Simulation summary

crystal; case; theory; remark; result
w-AlN; W_Al, charge +1, spin 1, about C3v symmetry, nucleus: Al with 4 N at 1.89 to 1.91 Å, 3.26 Å from the atom with the most spin, mean of 3 alike; DD-PBE0 on HSE06 geometries; the sign means little, as η is near 1; quadrupole coupling eQVzz/h of ²⁷Al -1.64 MHz
α-Al2O3; Ga_Al–C_O complex, charge +1, spin 1/2, about C1 symmetry, nucleus: Al with 5 O at 1.87 to 2.01 Å and 1 C at 1.94 Å, 1.94 Å from the atom with the most spin; r2SCAN on HSE06 geometries; this charge is never the stable one; "quadrupole coupling eQVzz/h of ²⁷Al -12.3 MHz; net spin on the atom (in its Voronoi cell) -0.002 electrons"